First-principles data

We ran PBEsol on tetragonal Sr2MnVO6 (P4/mmm, #123) (under an applied pressure of 4 GPa) and found that its density of states N(E) averaged over approximately EF ± 0.2 eV is 0.205 states/eV per atom and its spin polarization ratio near the Fermi energy is -26.01 %.